Simulation summary

crystal  symmetry  system  functional  remark  result
SiC (silicon carbide)  F4̄3m, No. 216  Se_Si at the (111) intrinsic stacking fault, net charge 0, measured from its energy on the bulk site  HSE06 on r²SCAN geometries (VASP)  not checked against measurements; the charge may not stay on the guest; a lower structure may be missing  site energy (0.3 Å from the fault's middle towards the cation face, in hexagonal stacking) -0.085 eV; site energy (2.2 Å from the fault's middle towards the anion face, in hexagonal stacking) 0.212 eV
AlN (aluminum nitride)  F4̄3m, No. 216  Sc_Al at the (111) intrinsic stacking fault, net charge 0, measured from its energy on the bulk site  HSE06 on r²SCAN geometries (VASP)  not checked against measurements  site energy (0.3 Å from the fault's middle towards the cation face, in hexagonal stacking) -0.056 eV; site energy (2.2 Å from the fault's middle towards the anion face, in hexagonal stacking) 0.018 eV; site energy (2.8 Å from the fault's middle towards the cation face, in cubic stacking) -0.092 eV